Simulation summary

r²SCAN predicts that interstitial C in Nb2N [P-31m] (another low site, C takes a site of N and pushes that atom out, C next to 6 Nb, host N displaced off the lattice sites, 0.03 Å from the nearest ideal N site) (remark: not checked against measurements; the lowest interstitial has a host atom off its site, which may take a high barrier to reach) has an E − E_min, E_min being r2SCAN's most stable C site (6 Nb neighbours, host N off its ideal sites), without zero-point correction of 0.08 eV.

r²SCAN predicts that interstitial F in amorphous Ga-Zn oxide (Ga:Zn = 1:1) (charge -1, as a fluoride ion, with F bonded to Ga at 1.88 Å, Zn at 2.14 Å) (remark: a learned potential made the glass) has a highest harmonic vibrational frequency of the defect atoms (host fixed) of 447 cm^-1 and an AIM charge q(F) of that atom of -0.80 e.

r²SCAN predicts that Ar trapped at a vacancy of Si in CoSi2 [Fm-3m] (Ar next to 4 Co and 6 Si) (remark: not checked against measurements) has a binding energy Eb between the vacancy and the Ar interstitial (zero-point vibrations omitted, positive if binding is favourable) of 2.14 eV and a vacancy trapping energy of interstitial argon with zero-point correction (positive when trapping is favorable) of 2.14 eV.

PBEsol on HSE06 geometries gives Cr on the Si site in sinoite (disilicon dinitride oxide) (charge -1, spin 3/2, about C1 symmetry, nucleus: Cr with 1 O at 1.84 Å and 3 N at 1.91 to 1.92 Å, part of the defect and with the most spin) (remark: transition-metal guests' couplings missed their lab check; the orbital term is left out, and may be large) a ⁵³Cr isotropic hyperfine parameter a of 21.1 MHz and an anisotropic hyperfine constant b of ⁵³Cr (A∥ = a + 2b) of -4.13 MHz.

HSE06-D3(BJ)//r2SCAN+rVV10 predicts that the reaction OH* + EtOH → OEt* + H2O (surface group's replacement) on hydroxylated monoclinic HfO2(-111), with 2.3 terminal OH and 2.3 bridging OH per nm² (1.31 nm² cell) (remark: the saddle covers only part of the step) has a theoretical thin-slab band gap including surface states at the transition state of 5.46 eV.

HISS predicts that oxygen vacancy near the a-La2O3/a-SiO2 interface (3.1 Å into a-La2O3 from interface 1, 4 La neighbors, EF = E_VBM(a-La2O3), O2 molecule reference) (remark: one site in one model; not checked against measurements) has a formation energy of the defect with charge q = +1 of 1.45 eV and a formation energy of the defect with charge q = 0 of 6.10 eV.

RPBE predicts that S diffusion in bulk Rh (remark: the same calculation in r2SCAN missed its lab check) has an excess energy of S on a substitutional site over the most favorable S configuration there of 0.00 eV, a relative stability of the S_Rh–V_Rh pair (energy above the most stable S state there) of 1.12 eV and an energy of the S interstitial/interstitialcy relative to the lowest-energy S configuration there of 0.73 eV.

LDA on r2SCAN+rVV10 geometries predicts that a free-standing slab model of the anatase (I41/amd) TiO2 (101) surface containing 6 cation layers (2×1 cell with bare faces: 1 Ce substituted for Ti, 39 Å² cell, dopant layer = outermost cation layer) (remark: the same calculation in r2SCAN+rVV10 missed its lab check) has a segregation energy of Ce from the film's middle, negative if favorable of -0.921 eV per Ce.

LAK on r2SCAN geometries gives an In atom (bonded to 6 O; 3.88 Å from the defect) at interstitial H (charge -1; as a hydroxyl; nearest metals In at 2.6 Å, In at 2.7 Å, In at 2.8 Å, In at 2.8 Å and In at 2.9 Å) in amorphous In2O3 (remark: such values missed their lab check, which had only other elements; a learned potential made the glass; metals trap two of the electrons, and in HSE06 such forms are almost never as stable as charge +1; includes a lasting rearrangement of the glass) a ¹¹⁵In quadrupolar coupling constant C_Q of 100 MHz.

PBE0-D3(BJ)//ωB97X-D3(BJ) predicts that dissociative electron capture by gaseous Mn(CF3)(CO)5 to form the Mn(CO)5⁻ anion and neutral CF3 (remark: not checked against measurements; the double hybrid and the other functionals disagree) has an Eth (thermochemical, 0 K) of -0.33 eV.

r²SCAN gives a defect pair of Hf on the Si site and a N vacancy in β-silicon nitride (N site in a shell of 3 Si, mean radius 1.73 Å, charge states +1 and 0 with net moments of 0 μB and 1 μB respectively) (remark: such values missed their lab check) a full width at half maximum of the emission band at 0 K for electron capture at charge +1 of 0.52 eV and an emission FWHM at 0 K for hole capture in charge state 0 of 0.50 eV.

HSE gives V_Ga near the interface of SiO2 on the polar faces of GaN (GaN side of interface 1, the Ga-face (0001) of GaN facing SiO2, 6.0 Å in, 4 N neighbours) (remark: one site in one model; the defect moves or rebonds away from this site; not converged with the cell's size; an unsure charge correction; this method missed its lab check) a U_eff (q = +3) of 0.93 eV and a U_eff (q = +2) of -0.16 eV.

r²SCAN predicts that an O atom (bonded to 3 In; 2.93 Å from the defect) at an O vacancy (charge +2; the missing O was bonded to 3 In; nearest metals In at 2.4 Å, In at 2.6 Å, In at 2.8 Å, In at 2.8 Å and Ga at 2.9 Å) in amorphous ternary oxide containing indium and gallium in a mole ratio of 3 to 1 (remark: such values missed their lab check; a learned potential made the glass) has a C_Q (e²qQ/h) of ¹⁷O of 5.19 MHz and a quadrupolar asymmetry parameter ηQ of 0.39.

r²SCAN gives an O atom (bonded to 1 In and 3 Zn; 2.67 Å from the defect) at interstitial H (charge -1; as H on metal; nearest metals Zn at 1.6 Å, Zn at 1.7 Å, Zn at 2.4 Å, Zn at 2.5 Å and In at 3.1 Å) in amorphous ternary oxide containing indium and zinc in a mole ratio of 1 to 5 (remark: such values missed their lab check; a learned potential made the glass; usually not the lowest form at this charge) a C_Q (e²qQ/h) of ¹⁷O of 2.85 MHz and a quadrupolar asymmetry parameter ηQ of 0.09.

r2SCAN+rVV10//rev-vdW-DF2 gives CH3NH2* → CH2NH2* + H*, Al/Cu-terminated θ-CuAl2(101) (remark: the same calculation in rev-vdW-DF2 missed its lab check) a reaction barrier measured from the adsorbed reactant of 1.58 eV and a transition-state energy referenced to the vapour-phase reactant of 0.35 eV.

ωB97M-V//ωB97X-D3(BJ) predicts that gaseous Co(allyl)(CO)2 (name: (allyl)dicarbonylcobalt) (remark: not checked against measurements; unsure, as CCSD(T) disagrees; the double hybrid and the other functionals disagree) has a vertical ionization energy of 6.86 eV and an adiabatic IP of 6.57 eV.

transition-state theory on RPBE//r2SCAN+rVV10 gives the reaction O-Mn(C5H5)* + N2H4 → O-Mn(NHNH2)* + CpH (co-reactant's ligand exchange; following O-H* + MnCp2 → O-Mn(C5H5)* + CpH; the grafted Mn is bonded to one O and one OH of the surface) on low-cristobalite SiO2(101) with 4.9 single silanol groups per square nanometre (lateral cell area of 1.63 nm²) (remark: r2SCAN+rVV10 missed its lab check on barriers; the reference surface isn't in its lowest form) a log₁₀ of the rate of crossing the barrier from the gas, per free site, in s⁻¹, at p = 1 Torr and T = 100 °C of -5.9, a log₁₀ of the rate of crossing the barrier from the gas, per free site, in s⁻¹, at p = 1 Torr and T = 200 °C of -4.6, a log₁₀ of the rate of crossing the barrier from the gas, per free site, in s⁻¹, at p = 1 Torr and T = 300 °C of -3.6, a log₁₀ of the rate of crossing the barrier from the gas, per free site, in s⁻¹, at p = 1 Torr and T = 400 °C of -3.0, a log k (base 10, s⁻¹) referenced to the adsorbed state, T = 100 °C of 3.1 and a log k (base 10, s⁻¹) referenced to the adsorbed state, T = 200 °C of 5.0.

transition-state theory on RPBE with PBEsol's prefactor gives an isolated Al adatom at an Co-alloyed B-type step edge on Al(111) (Co in alternate edge sites) (remark: the same calculation in r2SCAN+rVV10 missed its lab check on barriers; the adatom is metastable, as it's lower once it enters or rearranges the surface; the adatom is partly embedded, or the surface buckles under it; the clean slab's structure differs between functionals; the added element's arrangement is assumed) a step-edge diffusion hop rate per path along the lower side of the step at 25 °C of 0.18 s⁻¹, a step-edge diffusion hop rate per path along the lower side of the step at 100 °C of 90 s⁻¹, a step-edge diffusion hop rate per path along the lower side of the step at 250 °C of 110000 s⁻¹ and a step-edge diffusion hop rate per path along the lower side of the step at 400 °C of 5.7e+06 s⁻¹.

RPBE predicts that a Nb adatom on Au(111) (remark: the same calculation in r2SCAN+rVV10 missed its lab check on barriers; the adatom is metastable, as it's lower once it enters or rearranges the surface) has a hopping diffusion barrier E_hop along the lowest-barrier direction of 0.024 eV and a surface exchange barrier of 0.090 eV.

PBEsol with a finer k-mesh on r2SCAN+rVV10 geometries predicts that a wurtzite-structured AlN(0001) thin film with ruthenium (0001) top and bottom electrodes shorted together (8 cation planes thick, hcp Ru strained to fit the film, abrupt single-domain model, with 1/3 N removed for each outermost cation at its top interface, polarized away from the top interface) (remark: the same calculation in HSE06 missed its lab check) has an electron SBH at the interface on the tail side of the polarization vector of 1.90 eV, an electron Schottky barrier height with polarization pointing toward the interface of 2.66 eV, a hole injection barrier at the electrode from which the polarization points away of 2.34 eV and a hole Schottky barrier height with polarization pointing toward the interface of 1.57 eV.

r2SCAN molecular dynamics predicts that the Al primary knock-on atom (PKA) in alumina (corundum-type, single 15.7 eV recoil event in a cell of 190 atoms at 0 K, primary knock-on atom bonded to 6 O, launched ~3° off [000-1] and 61° off the vector to a bonded neighbour, aimed to miss the Al atom 3.8 Å ahead by 0.2 Å) has a distance between the recoiling atom and its original site 37.72 fs into the recoil of 2.25 Å, a distance between the recoiling atom and its original site 53.31 fs into the recoil of 1.76 Å, a distance between the recoiling atom and its original site 82.44 fs into the recoil of 1.07 Å, a distance between the recoiling atom and its original site 119.94 fs into the recoil of 0.17 Å, a distance between the recoiling atom and its original site 182.82 fs into the recoil of 0.14 Å and a distance between the recoiling atom and its original site 272.82 fs into the recoil of 0.04 Å.

r²SCAN predicts that the 12 O atoms (those within 4 Å of the defect) at an O vacancy (charge 0; the missing O was bonded to 3 Ga; nearest metals Ga at 1.2 Å, Ga at 1.7 Å, Ga at 2.6 Å, Ga at 3.1 Å and Ga at 3.1 Å) in amorphous Ga-Zn oxide (Ga:Zn = 5:1) (remark: not checked against measurements; a learned potential made the glass; includes a lasting rearrangement of the glass) has an average defect-induced change in the initial-state O 1s binding energy of the same atoms of -0.15 eV.

HSE gives Se on Si's site next to interstitial F in diamond cubic Si [Fd-3m] (in its lowest form at each charge) a formation enthalpy change ΔHf of the defect (q = +1, EF = E_VBM) at -1.5% hydrostatic volumetric strain of 155 meV, a formation enthalpy change ΔHf of the defect (q = +1, EF = E_VBM) at +1.5% hydrostatic volumetric strain of -152 meV and a change in defect formation energy at -1% strain under uniaxial stress along [110] for charge state +1, most favorable orientation, Fermi level at the VBM of 70 meV.

r2SCAN+rVV10 with HSE06 band edges predicts that Pd on Al's site in Al4Sb3As [P-43m] (an ordered alloy) has a highest thermodynamically stable charge state of 1 e.

RPBE//rev-vdW-DF2 gives the reaction Pt(acac)2* + H* → Pt(acac)* + Hacac* on Pt(111) (Hacac: acetylacetone (enol), acac: acetylacetonate) (remark: the saddle is only one stage's, and another may be higher; DFT didn't follow the whole path) a ΔE‡ from the separately adsorbed reactants of 1.58 eV.

ωB97M-V/SMD//B3LYP-D4 gives aqueous-phase scission of the silicon–oxygen bond in Si(OSiH3)(OH)2-OSiH3 (a molecular model for SiO2) by H3PO4 (associative attack at 1 molar etchant, with 4 more water molecules included explicitly) (remark: this method missed its lab check; the change with temperature is unreliable) a Gibbs energy of activation at 80 °C taken as the largest increase from the reactants or any preceding minimum of 80.7 kJ/mol, a log10 k (Eyring, per bond, k in s⁻¹, 80 °C, 1 M etchant) of 0.9, a Gibbs energy of activation at 160 °C taken as the largest increase from the reactants or any preceding minimum of 99.5 kJ/mol and a log10 k (Eyring, per bond, k in s⁻¹, 160 °C, 1 M etchant) of 1.0.

GGA-PBEsol gives the F interstitial in 4H-silicon carbide [P6_3mc, No. 186] (4H, q = +1) (remark: rough, as an atom is too loosely held to be harmonic) a radial force constant of the shortest F–C pair of 11.1 eV/Å², a radial force constant of the shortest F–Si pair of 9.5 eV/Å², a k_stretch(F–C) for the 2nd closest C atom to F of 6.2 eV/Å² and a F–Si stretching force constant for the 2nd to 3rd nearest Si atoms of 3.2 eV/Å².

ωB97M-V/SMD//B3LYP-D4 gives water-induced Ge–N bond breaking at an oxidized germanium nitride surface under aqueous conditions (cluster model: GeF3-NHGe(OH)3) (associative pathway in pure water, 3 extra explicit H2O) (remark: this method missed its lab check) a Gibbs energy change ΔG for forming the prereaction complex from the separated reactants at 25 °C of 11.3 kJ/mol, a Gibbs free energy of the first intermediate (adduct) relative to the separated reactants at 25 °C of -15.7 kJ/mol, a ΔG(IM2) relative to isolated reactants (adduct, T = 25 °C) of -24.4 kJ/mol, a G_rel of the 3rd TS (H transfer, T = 25 °C, zero at separated reactants) of -18.6 kJ/mol, a relative Gibbs energy of intermediate 3 (adduct, 25 °C, separated reactants = 0) of -35.0 kJ/mol and a free energy ΔG at 25 °C of transition state 4 (formation of the Ge-O bond) relative to the free reactants of -23.1 kJ/mol.

HISS predicts that an O vacancy with added H near the interface of SiO2 on Si(001) (1.1 Å into the amorphous SiO2 from interface 1) (remark: one site in one model; not checked against measurements) has a passivation energy relative to H2 molecules (negative if exothermic) with the Fermi level at Si midgap of 0.51 eV.

TASK on r2SCAN geometries predicts that cubic BN (F-43m) with C at 1.56% of the N positions and a dopant density of 1.3 × 10²¹ /cm³ (regular array of uncharged dopant atoms, r2SCAN-optimized cell of the undoped host, site point group 3m, spin-orbit effects omitted) (remark: not checked against measurements; another form is close in energy, and other methods may prefer it) has a doping-induced shift of the lowest level of the split valence band edge (minority spin) of -0.599 eV, a spectral weight of the lowest VBM-derived level (minority spin) of 10 %, an energy shift on doping of the second-lowest component of the split valence band maximum in the minority-spin channel of -0.265 eV, a spectral weight of the 2nd-lowest sublevel of the split VB edge for minority spin of 21 %, a shift of the third-lowest sublevel of the split valence band maximum upon doping, minority-spin channel of 0.187 eV and a percentage spectral weight of the third-lowest split VBM level, minority spin of 56 %.

DD-PBE0 on HSE06 geometries predicts that a defect pair of Ga on the Al site and the H interstitial in wurtzite aluminum nitride (charge 0, spin 1/2, about Cs symmetry, nucleus: Al with 4 N at 1.88 to 1.90 Å, 3.97 Å from the atom with the most spin, mean of 2 alike) (remark: this charge is never the stable one; the isotropic part lacks core polarization) has an isotropic ²⁷Al HFCC of 24.5 MHz and a ²⁷Al anisotropic hyperfine constant b (A∥ = a + 2b) of 2.65 MHz.

LDA gives Al-doped anatase TiO2 with 1 Al on the Ti sublattice and 1 H at interstitial sites per 8 f.u. (minimum-energy configuration among those examined, symmetry P1, at zero applied stress, ideal anatase axes ordered a ≤ b) (remark: the same calculation in r2SCAN+rVV10 missed its lab check) a ratio of the soft-mode dielectric strength to the ionic permittivity along b of 0.20.